Computed values

PET-OMat-S (machine-learned potential) predicts that InAgHf$_2$ [P4mm, tetragonal] (remark: without LO-TO splitting) has a highest zone-center phonon of 144 cm⁻¹.
PBE gives rock-salt SnSb [Fm-3m] a mean Fermi velocity of 12.58 10⁵ m/s, a shear modulus (Hill average) of 26.58 GPa, a Young's modulus (Hill average) of 67.59 GPa, an elastic constant C11 of 118.4 GPa, an elastic constant C12 of 14.72 GPa and an elastic constant C44 of 16.41 GPa.
PBEsol predicts that Ti$_2$SiO$_6$ [C2, monoclinic] (-3% uniaxial strain along [001], other dimensions held) (remark: doubtful) has an electron effective mass of 1.81 electron masses.
vdW-DF-cx predicts that Pb$_2$Si$_6$CGe$_7$ [P3m1, trigonal] has a density of states within about 0.4 eV of the Fermi level of 0.210 states/eV per atom.
r²SCAN+D3(BJ) gives tetragonal rutile tin(IV) oxide (remark: doubtful: it includes the strain energy of another functional's geometry) an energy relative to the P63/mmc structure of -637.2 meV/atom.
PET-OMat-S (machine-learned potential) predicts that NiCoFe$_2$ [P2/m, monoclinic] (+2% uniaxial strain along [010], other dimensions held) has an energy relative to the unstrained cell of 4.450 meV/atom and a uniaxial stress, positive in tension of 6.098 GPa.
MACE-MPA-0 (machine-learned potential) predicts that CuZn5O6 [P3m1] has a formation energy of -1.39 eV per atom.
PBE gives GaInCu$_2$Se$_4$ [I-4, tetragonal] a volume of 24.7 Å³ per atom.